First-principles data

Formula  Space group  Case  Method  Remark  Theoretical band gap [eV]
Cu$_3$In$_3$SiSe$_8$  P$\bar{4}$, No. 81  -  RS-DDH  -  1.32
In$_2$GaN$_3$  P$\bar{3}$m1, No. 164  biaxial ε$_∥$ = +2%, (0001) plane  LDA  doubtful: the gap is so narrow that the bands may be crossed or inverted  0.06
Cu$_2$Al$_2$SeS$_3$  C2, No. 5  under uniaxial strain of +2% in the [010] direction, other dimensions fixed  LDA  -  1.44
Al$_3$NP$_2$  C222, No. 21  -  r2SCAN  -  0.45